{"formula": "cinnabar HgTe", "sg": "P3121", "case": "(11-22) surface", "xc": "r2SCAN+rVV10", "surface formation energy [J m-2]": 0.4}
{"formula": "YZrRe2Os2", "sg": "C2/m", "case": "(101) surface", "xc": "r²SCAN", "surface formation energy [J m-2]": 2.5}
{"formula": "hexagonal K1 Ta1 Te2", "sg": "P63/mmc", "case": "(10-12) face", "xc": "r2SCAN+rVV10", "surface formation energy [J m-2]": 0.4}
{"formula": "NbGaSi", "sg": "Cmcm", "case": "(131) surface", "xc": "r²SCAN", "surface formation energy [J m-2]": 1.8}
{"formula": "monoclinic silver(I) tellurite", "sg": "P21/c", "case": "(111) face", "xc": "r²SCAN", "surface formation energy [J m-2]": 0.4}
{"formula": "CsCdZn3Ga3Al2Te3Se9", "sg": "P1", "case": "(010) surface", "xc": "r2SCAN+rVV10", "surface formation energy [J m-2]": 0.5}
{"formula": "trigonal Al3 Ge1 Se2", "sg": "P3m1", "case": "(0001) face", "xc": "r²SCAN", "surface formation energy [J m-2]": 0.0}
{"formula": "orthorhombic Ba3 Ge13 La4", "sg": "Cmcm", "case": "(010) face", "xc": "r²SCAN", "surface formation energy [J m-2]": 0.2}
{"formula": "OsGe", "sg": "P213", "case": "(201) surface", "xc": "r²SCAN", "remark": "perhaps lowered by a distortion", "surface formation energy [J m-2]": 1.9}
{"formula": "tetragonal Ru1 V6 W1", "sg": "I4/mmm", "case": "(112) face", "xc": "r²SCAN", "surface formation energy [J m-2]": 3.2}
{"formula": "tetragonal Fe4 P2 Y1", "sg": "P42/mnm", "case": "(211) face", "xc": "r²SCAN", "surface formation energy [J m-2]": 1.6}
{"formula": "tetragonal Ac1 Cu2 Si2", "sg": "I4/mmm", "case": "(102) face", "xc": "r²SCAN", "surface formation energy [J m-2]": 1.2}
{"formula": "tetragonal Ag2 Sb1 Th5", "sg": "I4/mcm", "case": "(213) face", "xc": "r2SCAN+rVV10", "surface formation energy [J m-2]": 1.3}
{"formula": "CuHgZnBeAlTe5", "sg": "C2", "case": "(111) surface", "xc": "r2SCAN+rVV10", "surface formation energy [J m-2]": 0.5}
{"formula": "orthorhombic Na2 Se5 Si2", "sg": "Cmcm", "case": "(110) face", "xc": "r2SCAN+rVV10", "surface formation energy [J m-2]": 0.2}
{"formula": "trigonal As6 Au5 Bi3 Re1 Sb3", "sg": "P-3", "case": "(11-20) face", "xc": "r²SCAN", "surface formation energy [J m-2]": 0.5}
{"formula": "orthorhombic Cu1 Hg2 In1 S4", "sg": "Pmn21", "case": "(110) face", "xc": "r²SCAN", "surface formation energy [J m-2]": 0.2}
{"formula": "triclinic Mo1 O28 Si8 Y7", "sg": "P1", "case": "(1-11) face", "xc": "r²SCAN", "surface formation energy [J m-2]": 1.2}
{"formula": "tetragonal Ba3 Ca2 Mo2 O12 Sr1", "sg": "P-4m2", "case": "(113) face", "xc": "r²SCAN", "surface formation energy [J m-2]": 1.0}
{"formula": "Mg4Zn2As2Te3", "sg": "P63/mmc", "case": "(11-22) surface", "xc": "r2SCAN+rVV10", "surface formation energy [J m-2]": 0.7}
{"formula": "Sr2MgPt2", "sg": "Immm", "case": "(114) surface", "xc": "r²SCAN", "surface formation energy [J m-2]": 0.8}
{"formula": "tetragonal Ag1 Al1 Cd1 Mg1 Te4", "sg": "I-4", "case": "(110) face", "xc": "r2SCAN+rVV10", "surface formation energy [J m-2]": 0.7}
{"formula": "VW", "sg": "Pm-3m", "case": "(211) surface", "xc": "GGA-PBEsol", "surface formation energy [J m-2]": 3.5}
{"formula": "hexagonal Ru1 Sc6 Te2", "sg": "P-62m", "case": "(10-10) face", "xc": "LDA", "surface formation energy [J m-2]": 1.0}